First-principles data

| crystal | symmetry | theory | enthalpy of formation [eV/atom] |
|---|---|---|---|
| Ag₇Au₂ | P-62m, No. 189 | r2SCAN | -0.02 |
| IrZn₄ | Im-3m, No. 229 | r2SCAN | -0.15 |